PuInPb2Br8 [P2/m, No. 10] by r²SCAN+rVV10 → Pu spin moment magnitude (with SOC) 4.63 μ_B, net spin moment μS from a spin-orbit calculation 4.84 μB per formula unit
NpPaRb2O6 [P4/mmm, No. 123] by r2SCAN → Np spin moment magnitude (with SOC) 1.65 μ_B
SnFeSbO6 [P-31c, No. 163] by r²SCAN+U → Fe spin moment magnitude (with SOC) 4.10 μ_B
NpK2O2Cl4 [C2/m, No. 12] by r²SCAN+U → Np spin moment magnitude (with SOC) 0.74 μ_B, net spin moment μS from a spin-orbit calculation 0.92 μB per formula unit
Bi5La8Se [I-4, No. 82] by r²SCAN+rVV10 → La spin moment magnitude (with SOC) 0.15 μ_B, net spin moment μS from a spin-orbit calculation 3.00 μB per formula unit
Fr2RbCmCl6 [Fm-3m, No. 225] by r²SCAN+rVV10 → magnitude of the Cm spin magnetic moment with spin-orbit coupling 6.48 μ_B, net spin moment μS from a spin-orbit calculation 6.83 μB per formula unit
Pu4NpO10 [I4/m, No. 87] by r²SCAN+U → Np spin moment magnitude (with SOC) 2.54 μ_B, Pu spin moment magnitude (with SOC) 3.51 μ_B, net spin moment μS from a spin-orbit calculation 18.28 μB per formula unit
Co9Ta2Sc [R-3m, No. 166] by r2SCAN → Sc spin moment magnitude (with SOC) 0.33 μ_B, net spin moment μS from a spin-orbit calculation 13.73 μB per formula unit
IrRh2Ni2 [R-3m, No. 166] by r2SCAN → Ni spin moment magnitude (with SOC) 0.92 μ_B, Rh spin moment magnitude (with SOC) 0.31 μ_B
PaFeSi2O8 [I-4m2, No. 119] by r²SCAN+U → Fe spin moment magnitude (with SOC) 4.15 μ_B
Li2HgHF6 [C2/m, No. 12] by r2SCAN → Hg spin moment magnitude (with SOC) 0.32 μ_B
trirutile nickel(II) antimonate by r²SCAN+U → Ni spin moment magnitude (with SOC) 1.71 μ_B
Au12Pd6Mn [R-3, No. 148] by r2SCAN → Mn spin moment magnitude (with SOC) 4.13 μ_B
Mn2CaTl3Cl9 [P-3m1, No. 164] by r²SCAN+U+rVV10 → Mn spin moment magnitude (with SOC) 4.43 μ_B
Os2NaF11 [I4/mcm, No. 140] by r2SCAN → Os spin moment magnitude (with SOC) 1.25 μ_B
UCs3I2Cl6 [C2/m, No. 12] by r²SCAN+U → U spin moment magnitude (with SOC) 1.05 μ_B, net spin moment μS from a spin-orbit calculation 0.93 μB per formula unit